Computed values

Q: What does r²SCAN give for Si3Ge (P-4m2) with Sb on 1.04% of the Si sites (3.8×10²⁰ cm⁻³) (ordered alloy, periodic array of neutral dopants, site beside 2 Si and 2 Ge, at the undoped r2SCAN lattice, site symmetry mm2, no spin-orbit coupling) (remark: the same calculation in HSE06 missed its lab check; another form is close in energy, and other methods may prefer it; the sampled k-points may miss some valleys)?
A: The E_F relative to the VB edge is 0.836 eV, the m*_opt (electrons) is 0.434 m_e and the intraband plasma frequency is 1.09 eV.